First-principles data

compound & case & theory & remark & mean ΔE$_{rxn}$ per molecule [eV] & reaction energy of putting back the most weakly held molecule [eV] \\
\hline
amorphous SiO$_2$ surface bearing 4.1 OH groups per nm² & full inhibitor layer of CF3COOH (bound by CF3COOH + OH* → C2O2F3* + H2O), 1.45 nm² periodic slab, molecular surface concentration 3.4 nm⁻² & HSE06-D3(BJ)//r2SCAN+rVV10 & r2SCAN+rVV10 missed its lab check on layers' densities and losses; one patch of a glass that a learned potential made; the slab has a lower form & 0.18 & 0.38 \\
clean ruthenium (0001) surface & full inhibitor layer of dichlorodimethylsilane (bound by SiMe2Cl2 → SiC2H5Cl2* + ½ H2), 1.57 nm² periodic slab, molecular surface concentration 2.5 nm⁻² & RPBE//r2SCAN+rVV10 & r2SCAN+rVV10 missed its lab check on layers' densities and losses; a denser layer of further products may form; a molecule has in effect broken & 0.87 & 1.05 \\